First-principles data

crystal & space group & system & theory & remark & result & measured \\
\hline
alpha-TiPd & - & - & DFT-PBEsol & - & density of states within about 0.2 eV of the Fermi energy 1.178 states/eV per atom; average electron speed at the Fermi level 2.967 10⁵ m/s & - \\
Al4SiC4 & P63mc & +0.75% biaxial strain in the (0001) plane & DFT (r2SCAN) & - & frequency of the lowest Γ-point optical mode (negative values denote imaginary frequencies) 84.68 cm⁻¹ & - \\
Cl4 In3 O4 V1 & Fmm2 & - & rev-vdW-DF2+U & - & electron effective mass 0.40 mₑ & - \\
Cu2InAlS2Se2 & P1 & - & DFT (r2SCAN) & - & harmonic mean of the directional hole effective masses 0.505 mₑ & - \\
epsilon-Fe & - & +0.75% (11-20) biaxial strain & DFT (r2SCAN) & - & relative change in the (11-20) interplanar spacing -0.448 % & - \\
In5 Ni6 Sn1 & R32 & [0001]–[1-100] shear strain: +1.5% & DFT-PBEsol & - & frequency of the lowest Γ-point optical mode (negative values denote imaginary frequencies) 64.84 cm⁻¹ & - \\
delta′-Ti2N & I41/amd & - & PBEsol+DMFT & - & largest screened d-shell local moment in the paramagnetic phase 0.101 μB; maximum instantaneous local moment of a d shell 1.557 μB; ratio of the quasiparticle effective mass to the band mass 1.203 & - \\
Au1 Ba2 In3 & Cm & at 4 gigapascals & DFT (r2SCAN) & - & lattice parameter a 11.45 Å; lattice parameter b 4.999 Å; lattice constant c 8.221 Å; calculated density 7.935 g/cm³; average nearest-neighbour interatomic distance 3.038 Å; shortest Au–neighbor distance in the first coordination shell 2.840 Å & - \\
half-Heusler NbIrSn & - & - & DFT (r2SCAN) & - & electron effective mass 0.25 mₑ & - \\
Mg1 Pt4 Sb4 Y3 & P-43m & - & DFT-PBEsol & - & ΔEf -1.08 eV per atom & - \\
Cl5 Fr2 Nb1 Se1 & I4mm & +3% strain applied along the [001] axis & hybrid DFT (HSE06) & - & calculated smallest valence-to-conduction band gap at the same k-point 2.782 eV & - \\
Ti5Ir & P4/mmm & - & DFT (r2SCAN) & - & bulk resistivity × MFP, c direction 26.27 10⁻¹⁶ Ω m² & - \\
Hf4Nb4InSn & Cmmm & - & DFT (r2SCAN) & - & density of states within about 0.2 eV of the Fermi energy 0.799 states/eV per atom & - \\
Al2 Hf1 V1 & I4/mmm & - & DFT (r2SCAN) & - & mean atomic volume 16.4 Å^3/atom & - \\
Si1 V5 & Cmmm & at 1.5 gigapascals & PET-OMAD-S (machine-learned potential) & - & mean atomic volume 12.6 Å^3/atom & - \\
Hg1 In1 P1 Te1 & R3m & +1.5% (10-10) biaxial strain & HSE12s & - & mean atomic volume 30.4 Å^3/atom & - \\
tungstenite (WS2) & P63/mmc & -0.75% (0001) biaxial strain & DD-RSH-CAM & - & calculated band-gap energy 1.58 eV & unstrained WS2 (2H, P63/mmc): band gap 1.4 eV (bulk, indirect) \\
ordered Ge0.125Si0.875 & R3 & - & DFT (r2SCAN) & - & mean atomic volume 18.6 Å^3/atom & - \\
Al1 Ga2 Sr4 & R-3m & - & DFT (r2SCAN) & - & ΔEf -0.25 eV per atom & - \\
Ga4 Ge1 Sb2 Se1 & I-42m & - & DFT (r2SCAN) & - & lattice parameter a 5.948 Å; lattice constant c 11.91 Å; calculated density 5.312 g/cm³; average nearest-neighbour interatomic distance 2.517 Å & - \\
Al2 O3 S5 W2 & P1 & - & DFT (r2SCAN) & - & vL (polycrystal) 5.442 km s⁻¹; vt (polycrystal) 2.910 km s⁻¹; θD from the mean sound velocity 385.7 K & - \\
Cu1 K1 Na4 O2 Se1 & P4/mmm & +1.5% strain applied along the [001] axis & N12 & - & mean atomic volume 20.9 Å^3/atom & - \\
GeSi9 & I-4 & - & TASK & - & harmonic mean of the directional hole effective masses 0.199 mₑ & - \\
Rh2 Ta1 Ti5 & P-4m2 & - & DFT-PBEsol & without LO-TO splitting & highest-frequency Γ mode without LO–TO splitting 318 cm⁻¹ & - \\